compound	space group	system	functional	me* [m0]
ZnGaF5	Immm, #71	-1.5% uniaxial strain parallel to [100]	GGA-PBEsol	0.42
GeC	P3m1, #156	lattice fixed to that of SiC	HSE06 hybrid DFT	0.46